Simulation summary

[LDA] cobalt oxide (CoO2), 2D form, two layers, turned 180°, O over O: magnetic moment per atom = 0.28 Bohr magnetons per atom
[PBE+D3(BJ)] GaTe, sheet: E_vac − E_VBM = 5.32 eV
[PET-OMat-S (machine-learned potential)] rhombohedral ordered In0.5Al0.5Sb (space group R3m, rhombohedral): ΔH_f = -0.11 eV atom⁻¹
[PET-OMAD-S (machine-learned potential)] orthorhombic W2Ti2CN (space group Imm2, orthorhombic): isotropic shear modulus μ (Hill approximation) = 94.56 GPa, VRH Young's modulus = 248.1 GPa, largest normal-mode wavenumber at the simulation cell's Brillouin-zone center = 718.0 cm⁻¹, Voigt-Reuss-Hill Poisson ratio ν_VRH = 0.312, polycrystalline longitudinal elastic wave velocity v_l = 5.575 km s⁻¹, transverse sound velocity v_t of the polycrystalline aggregate = 2.916 km s⁻¹